Simulation summary

| formula | space group | system | theory | average κL at 100 K (BTE, r2SCAN) [W/(m K)] | lowest directional κL at 100 K (r2SCAN, phonon BTE) [W/(m K)] | ratio of largest to smallest principal lattice thermal conductivity at 100 K from the phonon Boltzmann equation at the r²SCAN level | average relative linewidth ⟨Γ/ω⟩ at 100 K from the r2SCAN phonon Boltzmann equation [%] | ratio of coherence conductivity κc to total lattice thermal conductivity κL at 100 K (BTE with the r2SCAN functional) [%] |
|---|---|---|---|---|---|---|---|---|
| monoclinic Sr4Dy4AgCu2AuTe6Se6 | Pm | temperature: 100 | Boltzmann equation in r²SCAN+rVV10 | 1.83 | 1.37 | 1.86 | 1.26 | 6.70 |